HSE06 run on gallium nitride, vacancy-Fe pair (V_N–Fe_Ga), charge +2, spin 2, about Cs symmetry, nucleus: Ga with 4 N at 1.94 to 1.96 Å, 3.09 Å from the atom with the most spin, mean of 2 alike (remark: the isotropic part lacks core polarization) finished: isotropic ⁶⁹Ga hyperfine coupling a = 7.89 MHz, axial ⁶⁹Ga hyperfine coupling b (A∥ = a + 2b) = 1.11 MHz